Computed values

We ran mBJ on Pb₅SSe₄ (#71) (under uniaxial strain of +3.6% in the [001] direction) and found that its directionally averaged hole effective mass (harmonic mean) is 0.175 mₑ.

When La₈Ni₃MnO₁₇ (#5) is calculated with r²SCAN, the largest local magnetic moment (spin contribution) is 3.060 μ_B.

When MgFeCr4O8 (Imm2) (+0.75% uniaxial strain along [100]) is calculated with PBE, the largest local magnetic moment (spin contribution) is 3.431 μ_B, the total energy per atom referenced to zero strain is 0.290 meV atom⁻¹ and the tension-positive uniaxial stress is 1.440 GPa.

When Zn₆P₃As (#166) is calculated with r²SCAN, the formation energy per atom is -0.06 eV/atom.

When CdHg₂Te₃ (#5) (under uniaxial strain of +3% in the [100] direction) is calculated with PBE, the calculated smallest direct gap is 0.816 eV.

When Ga₂Al₂SnO₈ (#12) (biaxial ε∥ = +1%, (100) plane) is calculated with r²SCAN, the first-shell Ga bond distance (max.) is 2.088 Å and the εzz (z normal to the (100) plane) is -1.131 %.

We ran HSE06 on MoSSe (#187) (biaxial ε∥ = +0.8%, (0001) plane) and found that its calculated smallest direct gap is 1.140 eV.

We ran PBE+D3(BJ) on Nb₂S₂TeSe (#160) (biaxial ε∥ = +0.75%, (0001) plane) and found that its a is 3.448 Å, its lattice constant c is 73.57 Å, its ρ is 6.003 g/cm^3, its avg. NN distance rNN is 2.543 Å, its minimum first-shell distance around Se is 2.621 Å and its first-shell Se bond distance (max.) is 2.623 Å.